DFT results

We ran r2SCAN+rVV10 on InSbSe (Pm) (at a temperature of 600 K) and found that its frequency below which heat is carried (50%) is 31 cm-1 and its frequency below which heat is carried (90%) is 71 cm-1.
We ran r2SCAN+SOC on La5GaTe8 (I-4) (remark: The undoped crystal's own electrons and holes change the coefficient by 10 μV/K or more up to 10¹⁸ per cm³ at 900 K, and the second set's often at heavier doping and lower temperature too. Those values hang on the gap, and on giving electrons and holes the same relaxation time. r2SCAN usually makes a gap too narrow. HSE06 gives these bands a gap of 1.38 eV) and found that its undoped Seebeck coefficient (a, 600 K) is 150 μV/K, its undoped Seebeck coefficient (a, 900 K) is 112 μV/K, its undoped Seebeck coefficient (c, 600 K) is -1021 μV/K and its undoped Seebeck coefficient (c, 900 K) is -699 μV/K.
We ran r2SCAN on tetragonal SrTiO3 (I4/mcm) and found that its bulk modulus is 186 GPa. Experimentally, SrTiO3 (perovskite, Pm-3m) has a bulk modulus of 174 GPa (isotropic aggregate).
We ran r2SCAN on HfGeO4 (I41/a) (at 300 K) and found that its median free path (heat carriers) is 57 nm, its median speed (heat carriers) is 3.2 km/s and its median lifetime (heat carriers) is 16 ps.